## ScTiRu2 (P4/mmm)
PBEsol results
remark: doubtful
energy relative to the composition-weighted average of ScRu and TiRu in their Pm-3m forms: 1.925 meV atom⁻¹